Calculated properties

V36Rh17C18Sb (P-6m2); r2SCAN; density ρ: 7.90 g cm⁻³; energy above the convex hull of competing phases: 17 meV per atom; atomization energy per atom: 6.11 eV/atom; DOS at the Fermi level: 0.72 per eV per atom
1:2 ordered perovskite Ba₃CoNb₂O₉; r2SCAN+U; density ρ: 6.45 g cm⁻³; energy above the convex hull of competing phases: -37 meV per atom
ScVO₃ (Ibca, no. 73); r2SCAN; density ρ: 4.31 g cm⁻³; energy above the convex hull of competing phases: 26 meV per atom; atomization energy per atom: 6.67 eV/atom
Ba₂PtSb₂ (C2/m, no. 12); PBEsol; density ρ: 7.28 g cm⁻³; energy above the convex hull of competing phases: 25 meV per atom; DOS at the Fermi level: 0.43 per eV per atom
RhAl₃₁Bi₁₆Sb₁₆ (C2, no. 5); r2SCAN+rVV10; density ρ: 5.33 g cm⁻³; energy above the convex hull of competing phases: 86 meV per atom; atomization energy per atom: 3.32 eV/atom
Rh (Fm-3m, no. 225); r2SCAN; density ρ: 12.46 g cm⁻³; energy above the convex hull of competing phases: 0 meV per atom; atomization energy per atom: 5.44 eV/atom; DOS at the Fermi level: 1.24 per eV per atom; vs experimental value: density 12.41 g/cm³ (wrought metal), cohesive energy 5.75 eV per atom (0 K)
Ti₄NbN₄ (I4/m, no. 87); r2SCAN; density ρ: 5.89 g cm⁻³; energy above the convex hull of competing phases: 32 meV per atom; atomization energy per atom: 6.63 eV/atom; DOS at the Fermi level: 0.44 per eV per atom
K₂Ca₂(CO₃)₃ (R3, no. 146); r2SCAN+rVV10; density ρ: 2.73 g cm⁻³; energy above the convex hull of competing phases: 9 meV per atom; atomization energy per atom: 5.73 eV/atom
ZnGaAlSe4 (I-4); r2SCAN; density ρ: 4.68 g cm⁻³; energy above the convex hull of competing phases: 1 meV per atom
K₂MgTe₂ (Ibam, no. 72); r2SCAN+rVV10; density ρ: 3.22 g cm⁻³; energy above the convex hull of competing phases: -24 meV per atom; atomization energy per atom: 2.97 eV/atom
B2 RuGa (Pm-3m); r2SCAN+rVV10; density ρ: 10.61 g cm⁻³; atomization energy per atom: 5.20 eV/atom; DOS at the Fermi level: 0.864 per eV per atom
TlTaSe₃ (Pnma, no. 62); r2SCAN+rVV10; density ρ: 8.05 g cm⁻³; energy above the convex hull of competing phases: -12 meV per atom; atomization energy per atom: 4.52 eV/atom